First-principles data

## gaseous Ni(iPr-dad)2, iPr-dad: 1,4-diisopropyl-1,4-diazabutadiene
PBE0-D3(BJ) results
energy of the quintet relative to the broken-symmetry singlet: 47.3 kJ/mol